When one impact of a neutral 4 eV Xe atom on bare Pt(111) (incident at 45° from the normal, on a line that passes 0.70 Å from Pt at the top and 1.57 Å from Pt at the top, slab at 0 K, at the moment of the greatest force on the projectile) is calculated with r²SCAN (remark: not checked against measurements; one trajectory, not a mean), the potential energy referenced to the undisturbed surface and a distant projectile is 1.85 eV.
We ran r²SCAN+rVV10 on r²SCAN geometries on one impact of a neutral 8 eV He atom on bare W(100) (incident along the normal, on a line that passes 1.45 Å from W at the top and 1.70 Å from W at the top, slab at 0 K, at the moment of the greatest force on the projectile) (remark: not checked against measurements; one trajectory, not a mean) and found that its potential energy referenced to the undisturbed surface and a distant projectile is 6.21 eV.
When one impact of a neutral 25 eV Ar atom on chlorinated monoclinic HfO2(-111), with 2.3 terminal Cl and 6.9 bridging Cl per nm² (incident along the normal, on a line that passes 0.48 Å from Cl 1.1 Å above the top and 1.72 Å from Hf 0.6 Å below the top, slab at 0 K, at the moment of the greatest force on the projectile) is calculated with RPBE on r²SCAN geometries (remark: not checked against measurements; one trajectory, not a mean), the potential energy referenced to the undisturbed surface and a distant projectile is 11.93 eV.
When one impact of a neutral 35 eV Ar atom on clean Si(100) surface with the p(2×2) buckled-dimer reconstruction (incident perpendicular to a 0 K slab, targeted 0.1 Å from the uppermost Si atom, undeflected path passing 0.10 Å from a top Si atom and 1.82 Å from one 1.4 Å below the top, at the instant of peak force on the projectile) is calculated with r²SCAN+rVV10 on r²SCAN geometries (remark: not checked against measurements; one trajectory, not a mean), the potential energy referenced to the undisturbed surface and a distant projectile is 13.63 eV.
When one impact of a neutral 36 eV Ar atom on graphite(0001) (incident along the normal, aimed at a point 0.1 Å from the highest C atom, on a line that passes 0.10 Å from C at the top and 1.36 Å from C at the top, slab at 0 K, at the moment of the greatest force on the projectile) is calculated with RPBE on r²SCAN geometries (remark: not checked against measurements; one trajectory, not a mean), the potential energy referenced to the undisturbed surface and a distant projectile is 18.70 eV.
When one impact of a neutral 15 eV Ar atom on rearranged form of amorphous SiO2 with F (incident along the normal, on a line that passes 0.56 Å from F 1.4 Å below the top and 0.92 Å from Si 2.3 Å below the top, slab at 0 K, at the moment of the greatest force on the projectile) is calculated with RPBE on r²SCAN geometries (remark: not checked against measurements; one trajectory, not a mean; a learned potential made the glass), the potential energy referenced to the undisturbed surface and a distant projectile is 5.74 eV.
When one impact of a neutral 75 eV Ar atom on free monolayer of h-BN (incident along the normal, aimed at a point 0.1 Å from the highest B atom, on a line that passes 0.10 Å from B at the top and 1.38 Å from N at the top, slab at 0 K, at the moment of the greatest force on the projectile) is calculated with PBEsol on r²SCAN geometries (remark: not checked against measurements; one trajectory, not a mean), the potential energy referenced to the undisturbed surface and a distant projectile is 28.73 eV.
When one impact of a neutral 5 eV H atom on two-dimensional MoS2 monolayer (incident along the normal, on a line that passes 1.44 Å from S at the top and 1.89 Å from S at the top, slab at 0 K, at the moment of the greatest force on the projectile) is calculated with r²SCAN+rVV10 on r²SCAN geometries (remark: not checked against measurements; one trajectory, not a mean), the potential energy referenced to the undisturbed surface and a distant projectile is 0.39 eV.
When one impact of a neutral 5 eV H atom on bare Mo(110) (incident along the normal, on a line that passes 0.87 Å from Mo at the top and 0.84 Å from Mo 2.1 Å below the top, slab at 0 K, at the moment of the greatest force on the projectile) is calculated with r²SCAN (remark: not checked against measurements; one trajectory, not a mean; leaves out the loss to the electrons, which may be larger), the potential energy referenced to the undisturbed surface and a distant projectile is 1.12 eV.
We ran r²SCAN on one impact of a neutral 25 eV Ar atom on initially bare Cu(111), after adding 9.1 Cl per nm² (incident along the normal, aimed at a point 0.1 Å from the middle of the widest gap between the top atoms, on a line that passes 0.09 Å from Cu 0.5 Å below the top and 1.39 Å from Cu 2.5 Å below the top, slab at 0 K, at the moment of the greatest force on the projectile) (remark: not checked against measurements; one trajectory, not a mean) and found that its potential energy referenced to the undisturbed surface and a distant projectile is 16.40 eV.
When one impact of a neutral 25 eV Ar atom on pristine (100)-oriented Si0.5Ge0.5 surface with p(2×2)-ordered asymmetric dimers (incident along the normal, aimed at a point 0.1 Å from the highest Si atom, on a line that passes 0.10 Å from Si 0.9 Å below the top and 1.97 Å from Ge 3.1 Å below the top, slab at 0 K, at the moment of the greatest force on the projectile) is calculated with r²SCAN+rVV10 on r²SCAN geometries (remark: not checked against measurements; one trajectory, not a mean), the potential energy referenced to the undisturbed surface and a distant projectile is 12.32 eV.